First-principles data

tetragonal CuBe<sub>2</sub>GaS<sub>4</sub> in I-4, No. 82
functional: r2SCAN
formation enthalpy: -0.95 eV atom⁻¹

tetragonal Fe<sub>5</sub>B<sub>3</sub> in I4/mcm, No. 140, (111) surface plane
functional: r2SCAN
specific surface energy: 2.85 J m-2

trigonal Ca<sub>2</sub>VO<sub>3</sub> in P-3m1, No. 164
functional: r²SCAN+U
phonon mean free path at 50% cumulative lattice thermal conductivity at room temperature (BTE, r2SCAN+U): 33.2 nm
four-phonon contribution to the total scattering rate of heat-carrying phonons at room temperature (BTE, r2SCAN+U): 6.7 %

orthorhombic Cs<sub>3</sub>Au<sub>4</sub> in Immm, No. 71
functional: Eliashberg theory (on r²SCAN's linear response, with PBEsol's spin-orbit correction)
r2SCAN electronic specific heat coefficient γ, including any spin-orbit correction: 3.30 mJ/(mol K²)
anisotropic Eliashberg Tc with the r2SCAN functional (incl. SOC correction, if any): 0.0 K
electron-phonon coupling constant: 0.24
isotropic Eliashberg T<sub>c</sub> (r2SCAN, SOC-corrected where applicable): 0.0 K
product λ⟨ω²⟩ of EPC constant and mean square phonon frequency in r2SCAN, with any SOC correction: 11 meV²
ω<sub>ln</sub>: 5.86 meV